Calculated properties

When Ba2Al7Sn in P-4m2 (on the lattice of Ba2Al7Ge) is calculated with GGA-PBEsol, the electron-phonon resistivity at 300 K is 18.2 uOhm cm.
We ran r²SCAN on ordered Sr₁.₅Ca₀.₅Li in P4/mmm and found that its electron-phonon resistivity at 300 K is 15.4 uOhm cm.
We ran r²SCAN on the Ru-Pt compound RuPt₇ in Fm3̄m and found that its electron-phonon resistivity at 300 K is 22.5 uOhm cm.
We ran GGA-PBEsol on Sc3HfSn2C2 in P3m1 and found that its electron-phonon resistivity at 300 K is 19.7 uOhm cm.
We ran r²SCAN on ZrTiCSe in P6̄m2 and found that its electron-phonon resistivity at 300 K is 23.0 uOhm cm.
We ran GGA-PBEsol on the V-Zn-Cu compound V₃ZnCu in I4mm and found that its electron-phonon resistivity at 300 K is 47.4 uOhm cm.
We ran r²SCAN on the W-Mo compound WMo₆ in R3̄m and found that its electron-phonon resistivity at 300 K is 6.1 uOhm cm.
When Ta₂Nb₂CN in Imm2 is calculated with r²SCAN (remark: doubtful), the electron-phonon resistivity at 300 K is 158.8 uOhm cm.
When Mg6Al2N in Fm-3m (on the lattice of Mg6Ga2N) is calculated with r²SCAN, the electron-phonon resistivity at 300 K is 12.3 uOhm cm.
When the Y-Pd-Zn compound Y₃PdZn₂ in P3̄m1 is calculated with GGA-PBEsol, the electron-phonon resistivity at 300 K is 38.0 uOhm cm.
When the Sr-Cd-Ga compound SrCd₂Ga₂ in I4/mmm is calculated with r²SCAN, the electron-phonon resistivity at 300 K is 11.8 uOhm cm.
We ran GGA-PBEsol on the Ti-W-Mo-Ir compound TiWMoIr in F4̄3m and found that its electron-phonon resistivity at 300 K is 45.5 uOhm cm.